DFT results

[vdW-DF2] Sn₂GeSi (space group R3m): electronic DOS in a window of about ±0.4 eV centered on the Fermi energy = 0.045 states/eV per atom
[r2SCAN] Zr₃CN (space group R3c), substitutional fluorine impurity at the carbon site (F_{C}), 1 in 6: substitution energy = -2.69 eV